Calculated properties

Crystal & Space group & Theory & Formation energy [eV atom⁻¹] \\
\hline
Ce2SbON & I-4m2 & DFT-r2SCAN & -2.23 \\
monoclinic Hf$_6$As$_2$S & C2/m & DFT-r2SCAN & -0.93 \\
rhombohedral Ni$_2$SbSe$_3$ & R$\bar{3}$m & r²SCAN+rVV10 & -0.25 \\
MnPtCuGa & F-43m & DFT-r2SCAN & -0.44 \\